DFT results

## HgCaOSe (P3m1)
GGA-PBEsol results
remark: doubtful: the gap is so narrow that the bands may be inverted
CBM effective mass: 0.07 m0

## W2Mo2Se3Te5 (Pm), uniaxial [010] strain of +1.5%
PBE+D3(BJ) results
V/N: 22.7 Å³/atom

## Ta4MoS10, two-dimensional crystal, both in-plane lattice constants changed by +3.2%
r2SCAN meta-GGA results
workfunction: 6.08 eV

## Sr2ZrVO6 (P4/mmm), +1.5% biaxial strain in the (001) plane
GGA-PBE results
cell parameter a: 5.755 Å
c-axis lattice parameter: 4.022 Å
mass density: 5.154 g/cm³
average nearest-neighbour interatomic distance: 2.154 Å
shortest Sr–X distance (X in the first shell): 2.862 Å
longest center-to-vertex distance in the Sr coordination polyhedron: 2.877 Å